Within RPBE on rescaled r2SCAN geometries, the Al-Ti complex formed by replacing two Ru atoms with one Al and one Ti in Ru [No. 194] (96-site supercell, pair separation 3.77 Å, lattice-site separation 3.79 Å, 4 common host neighbors) (remark: the same calculation in r2SCAN missed its lab check on indium's pairs in Cu and Ag) is found to have a pair binding energy (positive when binding is favorable) of -0.034 eV.